Calculated properties

RuF5 adsorbed on Ru/Si-terminated CsCl-type RuSi(110) / detailed balance with unit sticking on optB88-vdW//rev-vdW-DF2 (remark: the same calculation in rev-vdW-DF2 missed its lab check on binding energies; some starts fell apart, so it may be short-lived) / log10 of the desorption rate constant in s⁻¹ at 200 °C: -33.1 / log10 of the desorption rate constant in s⁻¹ at 300 °C: -24.5 / log10 of the desorption rate constant in s⁻¹ at 400 °C: -18.6